- strontium lanthanum copper antimonide SrLaCu2Sb2 (P-3m1): r²SCAN heat of formation -0.88 eV per atom
- Ca5Pd4Ag intermetallic (P4/mmm), (110) surface, 7.4 Å slab: GGA-PBEsol work function Φ 3.26 eV
- MnNi5Zn6 intermetallic (Immm), (001) surface, 11.3 Å slab: PET-OMat-S (machine-learned potential) surface formation energy 1.50 J/m²
- Bi3InSb2Te9, neutral Te vacancy (site 7 of 9) in a sheet, 30-atom cell: LDA EA 4.77 eV